First-principles data

Q: What does PBEsol give for Rb₂CaMgAs₂ (P4̄m2)?
A: The theoretical band-gap energy is 1.15 eV.